Calculated properties

non-crystalline InGaZnO<sub>4</sub> formed by cooling at 270 kelvin per picosecond, O atom (bonded to 1 In and 2 Ga at 1.84 to 2.18 Å), sample 4, generated by quenching, no defect introduced
functional: LAK on r2SCAN geometries
remark: such values missed their lab check; a learned potential made the glass
NQCC C_Q for ¹⁷O: 5.46 MHz